First-principles data

## copper iron iridium sulfide CuFeIrS4 in Imma, No. 74
r2SCAN results
density: 6.33 g/cm³
energy above competing phases: 57 meV/atom
cohesive energy: 4.40 eV/atom
states at Fermi level: 0.19 per eV per atom

## calcium palladium germanide CaPd5Ge2 in Immm, No. 71
r2SCAN results
bulk modulus: 122 GPa

## K4Fe4(PO4)5 in Cc, No. 9
r²SCAN+U results
shear modulus: 29 GPa
Young's modulus: 75 GPa

## Sc3Se2S in Immm, No. 71
r2SCAN results
energy of formation: -1.91 eV per atom